Computed values

When AgNiPCl [R3m] is calculated with PET-OMat-S (machine-learned potential), the formation energy is -0.24 eV per atom. We ran PBEsol on HfZrN$_{2}$ [P-6m2] (+1.6% uniaxial strain along [1-100]) and found that its mean transverse strain is -0.333 %. When ZrPtSi$_{2}$ [Pmc2$_{1}$] is calculated with PBE, the density of states within about 0.2 eV of the Fermi level is 0.495 states/eV per atom. When InSbSeTe2 [C2/m] (on the lattice of BiSbSeTe2) is calculated with PBE+D3(BJ), the mean distance to the nearest neighbour is 2.954 Å and the mean distance from the In site to its 6 nearest neighbours is 2.984 Å. We ran PET-MAD-S 1.6 (machine-learned potential) on layered LiNbO$_{2}$ (-1% biaxial strain in the (11-20) plane) and found that its energy relative to the unstrained cell is 1.802 meV/atom and its mean in-plane stress, positive in tension is -3.128 GPa. We ran WC on CsCu$_{2}$Br$_{3}$ [Cmcm] (on the lattice of CsCu2Cl3) (remark: doubtful: it relaxed to a cell whose proportions differ from the given one's by over 8%) and found that its electron effective mass is 0.30 electron masses. We ran PBEsol on Hf4CP4 [I4/mmm] (-1.2% biaxial strain in the (001) plane) and found that its energy relative to the unstrained cell is 3.904 meV/atom and its mean in-plane stress, positive in tension is -2.148 GPa. We ran MACE-MPA-0 (machine-learned potential) on ZrMoRu$_{2}$N$_{2}$ [P4mm] (at 4 GPa) (remark: doubtful: it relaxed to a cell whose proportions differ from the given one's by over 8%) and found that its volume is 12.7 Å³ per atom. When Ta3Mo2CrN6 [C2/m] (-2.25% biaxial strain in the (001) plane) is calculated with r2SCAN, the computed band gap is 0.00 eV. We ran r2SCAN on WCr$_{2}$B$_{3}$ [Cmcm] (remark: doubtful: it includes the strain energy of another functional's geometry) and found that its energy relative to the Amm2 order is -3.770 meV/atom. We ran r2SCAN on HfWO5 [Pmc21] (remark: doubtful: it includes the strain energy of another functional's geometry) and found that its formation energy is -2.82 eV per atom. We ran r2SCAN on Si6C5Ge [Pmm2] and found that its density of states within about 0.4 eV of the Fermi level is 0.072 states/eV per atom. We ran PBEsol on BaSrTi$_{2}$O$_{6}$ [I4mm] and found that its electron effective mass is 0.57 electron masses. We ran PBE+U on Eu$_{3}$ReB$_{7}$ [Cmcm] and found that its volume is 12.9 Å³ per atom. We ran r2SCAN on SiZr2TiO8 [P-4m2] and found that its computed band gap is 2.60 eV. When CuPt-ordered InGaAs$_{2}$ [R3m] (+2.4% biaxial strain in the (0001) plane) is calculated with LDA, the volume is 25.8 Å³ per atom.